{"formula": "Ti₂Hf₃N₅", "sg": "R-3m, no. 166", "case": "ε_[11-20] = +1%, uniaxial", "xc": "optB88-vdW", "density of states N(E) averaged over approximately E_F ± 0.2 eV [states/eV per atom]": 0.410}
{"formula": "NiI₂", "case": "nanosheet", "xc": "PET-OMat-S (machine-learned potential)", "remark": "not the ground state; without LO-TO splitting", "ω_max(Γ) [cm-1]": 159}
{"formula": "Pb2SSe", "sg": "P21/m", "case": "+2.4% uniaxial strain along [001], other dimensions held", "xc": "DFT (PBE)", "directionally averaged hole effective mass (harmonic mean) [mₑ]": 0.154, "energy relative to the unstrained structure [meV/atom]": 3.611, "axial stress under uniaxial loading (tensile positive) [GPa]": 1.722}
{"formula": "AlGaIn₂As₄", "sg": "R3m, no. 160", "xc": "DFT-LDA", "remark": "doubtful: it includes the strain energy of another functional's geometry", "ΔE_f [eV atom⁻¹]": -0.27}
{"formula": "CoAuLa₂Sb₄", "sg": "P-4m2, no. 115", "case": "under biaxial strain of +1.5% in the (001) plane", "xc": "WC", "density of states N(E) averaged over approximately E_F ± 0.2 eV [states/eV per atom]": 0.662, "spin polarisation near the Fermi level [%]": -42.28, "largest atomic spin magnetic moment [μ_B]": 1.443}
{"formula": "Ga₂In₄YLu", "sg": "Pmm2, no. 25", "case": "under biaxial strain of +1% in the (001) plane", "xc": "DFT (PBEsol)", "average volume per atom [Å³/atom]": 21.9}
{"formula": "CrCuRbN₂", "sg": "P-4m2, no. 115", "xc": "DFT (PBEsol)", "magnetic moment [Bohr magnetons per atom]": 0.39}
{"formula": "Cu₂Ag₂Co", "sg": "R3m, no. 160", "xc": "r2SCAN meta-GGA", "density of states N(E) averaged over approximately E_F ± 0.2 eV [states/eV per atom]": 0.447, "spin polarisation near the Fermi level [%]": -39.47, "largest atomic spin magnetic moment [μ_B]": 2.048}
{"formula": "ZnPtY₂", "sg": "P4/mmm, no. 123", "xc": "DFT (PBE)", "incompressibility [GPa]": 78}
{"formula": "RhK₂F₆", "sg": "P-3m1, no. 164", "xc": "r²SCAN+D3(BJ)-ATM", "theoretical E_g [eV]": 0.32}
{"formula": "Sc4InN5", "sg": "C2/m", "xc": "DFT (PBE)", "lattice parameter a [Å]": 10.65, "unit-cell parameter b [Å]": 3.226, "unit-cell edge length c [Å]": 7.874, "density [g/cc]": 5.135, "⟨d_NN⟩ [Å]": 2.229, "conventional-cell β [degrees]": 119.3}
{"formula": "Sc₃B₅N₈", "sg": "P3m1, no. 156", "xc": "r2SCAN meta-GGA", "remark": "doubtful: it includes the strain energy of another functional's geometry", "ΔE_f [eV atom⁻¹]": -0.47}